hexagonal gallium mononitride, Cd(Ga)-Cd(Ga), charge -1, spin 1/2, about Cs symmetry, nucleus: N with 2 Ga at 1.89 Å and 2 Cd at 2.19 Å, with the most spin | HSE06 | ¹⁴N A-tensor eigenvalue of smallest magnitude: -6.89 MHz | principal component of A(¹⁴N) with the second-largest magnitude: -7.50 MHz | largest-magnitude principal value of the ¹⁴N hyperfine tensor: 80.1 MHz | core polarisation term of the ¹⁴N isotropic HFCC: -29.9 MHz
wurtzite aluminium nitride (space group P6₃mc, hexagonal), V(N)-Zn(Al), charge -1, spin 1/2, about Cs symmetry, nucleus: N with 4 Al at 1.88 to 1.90 Å, 3.72 Å from the atom with the most spin, mean of 2 alike | HSE06 | ¹⁴N A-tensor eigenvalue of smallest magnitude: 11.1 MHz | principal component of A(¹⁴N) with the second-largest magnitude: 11.2 MHz | largest-magnitude principal value of the ¹⁴N hyperfine tensor: 15.1 MHz | core polarisation term of the ¹⁴N isotropic HFCC: -0.97 MHz
h-boron nitride, V(N)-Si(B), at the measured lattice, charge +1, spin 1/2, about C2 symmetry, nucleus: N with 3 B at 1.42 to 1.47 Å, 1.42 Å from the atom with the most spin, mean of 2 alike | HSE06 | ¹⁴N A-tensor eigenvalue of smallest magnitude: 0.84 MHz | principal component of A(¹⁴N) with the second-largest magnitude: 1.70 MHz | largest-magnitude principal value of the ¹⁴N hyperfine tensor: 3.96 MHz | core polarisation term of the ¹⁴N isotropic HFCC: -0.19 MHz
α-quartz germanium oxide (space group P3₁21, trigonal), N(O)-Al(Ge), charge 0, spin 1, about C1 symmetry, nucleus: N with 1 Ge at 1.88 Å and 1 Al at 1.97 Å, part of the defect and with the most spin | HSE06 | ¹⁴N A-tensor eigenvalue of smallest magnitude: -20.4 MHz | principal component of A(¹⁴N) with the second-largest magnitude: 45.4 MHz | largest-magnitude principal value of the ¹⁴N hyperfine tensor: 46.7 MHz | core polarisation term of the ¹⁴N isotropic HFCC: -44.4 MHz
monoclinic hafnium dioxide, Nᵢ-Nb(Hf), charge +1, spin 1/2, about C1 symmetry, nucleus: N with 1 O at 1.33 Å, 1 Nb at 2.09 Å and 2 Hf at 2.21 to 2.46 Å, part of the defect and with the most spin | HSE06 (remark: this charge is never the stable one) | ¹⁴N A-tensor eigenvalue of smallest magnitude: -9.88 MHz | principal component of A(¹⁴N) with the second-largest magnitude: -13.5 MHz | largest-magnitude principal value of the ¹⁴N hyperfine tensor: 76.9 MHz | core polarisation term of the ¹⁴N isotropic HFCC: -29.9 MHz
β-Si3N4 (space group P63/m), Cd on Si's site, charge 0, spin 1, about Cs symmetry, nucleus: N with 2 Si at 1.71 Å and 1 Cd at 2.13 Å, 3.22 Å from the atom with the most spin | HSE06 | ¹⁴N A-tensor eigenvalue of smallest magnitude: -5.03 MHz | principal component of A(¹⁴N) with the second-largest magnitude: -5.47 MHz | largest-magnitude principal value of the ¹⁴N hyperfine tensor: 43.9 MHz | core polarisation term of the ¹⁴N isotropic HFCC: -16.3 MHz